Computed values

Task: estimate the PBE0-D3(BJ) result for gaseous AlCl3.
Answer: central-atom-to-ligand Al-Cl distance 2.068 Å, intrinsic atomic orbital charge on the central Al 1.05 e and central-atom Al charge from Bader charge analysis 2.40 e